Computed values

Mg-Ir-Zn compound MgIrZn2 [I4/mmm, No. 139] / HISS+SOC / average DOS within approximately ±0.2 eV of the Fermi level: 0.289 states/eV per atom / average vF: 8.099 10⁵ m/s
Sc-Pd-In compound ScPdIn5 [P4/mmm, No. 123], neutral Sc vacancy (VSc), 28 atoms per supercell / r2SCAN meta-GGA / average outward movement of the atoms coordinating the defect site: -0.039 angstrom / maximum atomic displacement in the host lattice: 0.052 angstrom
Hf-Nb-Mn-Al compound Hf2NbMn8Al [P3m1, No. 156], Sc on the Hf site (ScHf) (next to 3 Al, 12 Mn and 1 Nb), 1 out of 6 / DFT (PBEsol) / lattice parameter along the a axis: 4.757 angstrom / c lattice constant: 7.864 angstrom / mean distance between the dopant and its 16 nearest neighbours: 2.819 angstrom / lattice volume change on a per-atom basis: -0.113 %
Cu2ZnSnSe2Te2 [Fmm2, No. 42], neutral Zn-on-Cu antisite (ZnCu), 32 atoms per supercell, pure elements as reference / HSE06 hybrid DFT (remark: doubtful: it includes the strain energy of another functional's geometry) / defect formation enthalpy ΔHf: 0.03 eV
strontium iron cobalt oxide Sr3Fe2CoO9 [P-3m1, No. 164], Ta on the Sr site (TaSr) (site 1 of 2), 1 out of 9 / r2SCAN+rVV10 / average DOS within approximately ±0.4 eV of the Fermi level: 0.251 states/eV per atom / spin polarization near the Fermi level: -20.18 % / total spin moment per cell: 24.59 μB / maximum local spin moment: 3.154 μB
Zn-In-Al compound Zn2InAl2, (100)-oriented slab, around 10 Å in thickness, indices relative to the ordered structure's axes / HSE06 hybrid DFT / WF: 4.45 eV
Y-Sc-Ag compound Y4ScAg5 [P4/mmm, No. 123] / DFT (PBEsol) / formation energy from the elements: -0.34 eV per atom
Heusler ZrAu2In, Cu on the Au site (CuAu), 1 out of 16 / HSE06 hybrid DFT / substitution energy E_sub: 0.53 eV